Calculated properties

compound & space group & method & result & measured \\
\hline
C32H26CoF6N4O6 & P-1 & r²SCAN+rVV10 & electron effective mass m_e* at 19° from a 2.0 m_e; electron effective mass along [10−1] 3.8 m_e & - \\
ZnO & P63mc, No. 186 & r²SCAN & m_e* (∥ ab) 0.20 m_e; electron effective mass along [001] 0.20 m_e & ZnO (wurtzite, P63mc): electron mass 0.247 m_e (in the basal plane, bare band mass at conduction band minimum, method of four coefficients), electron mass 0.28 m_e (along c, 300 K) \\
W3HfRb2O12 & R-3m, No. 166 & r²SCAN & m_e* (∥ ab) 1.0 m_e & - \\
Ba2ZnNpS5 & Cmc21 & r²SCAN+rVV10 & electron m* (∥ a) 5.6 m_e & - \\
Pa2Cs2S5 & Cmce, No. 64 & r²SCAN+rVV10 & electron effective mass along [001] 5.0 m_e; electron effective mass along [010] 5.3 m_e; electron m* (∥ a) 22 m_e & - \\
V2URbO8 & P-3m1, No. 164 & r²SCAN+U & m_e* (∥ ab) 1.2 m_e & - \\
Ag2Ca3Si4O14 & C2/c, No. 15 & r²SCAN & effective mass of electrons at an angle of 3° to the crystallographic c axis 4.9 m_e; m_n* at 3° to the bc-plane normal 24 m_e & - \\
Np2Sr2O7 & P21/m, No. 11 & r²SCAN & electron effective mass along [010] 32 m_e & - \\